Computed values

compound	symmetry	case	functional	largest local spin magnetic moment μ_spin [μ_B]
CsFeI₂Br	C2/m	spin-parallel state	r²SCAN	3.408